Q: What does GAM give for a Te_Se center in a sheet of ordered NiSe₀.₅S₁.₅ (1 of 6 replaced) (remark: doubtful)?
A: The electron affinity χ is 5.00 eV.

Q: What does rSCAN give for a 2D sheet of hexagonal Br₂FY in No. 194 (1L nanosheet)?
A: The electron affinity χ is 3.46 eV.

Task: estimate the HISS result for a (100) slab of tetragonal GeHgTe₄Tl₂ in No. 121 (4.2 Å thin film).
Answer: electron affinity χ 4.33 eV

Q: What does HISS give for a (010)-oriented slab of I₅InTl₄ (about 10 Å thick, with silver in place of the outermost indium)?
A: The electron affinity χ is 2.88 eV.